Simulation summary

zirconium disulfide (ZrS₂) in R3̄m
functional: r2SCAN+D3(BJ)
V/N: 23.0 Å^3/atom